Simulation summary

Within HSE06, ordered YSc2Al1.5In0.5N5 (No. 12) (remark: doubtful: it includes the strain energy of another functional's geometry) is found to have a ΔE_mix vs. C2/m YSc2In2N5 and C2/m YSc2Al2N5 of 9.292 meV/atom.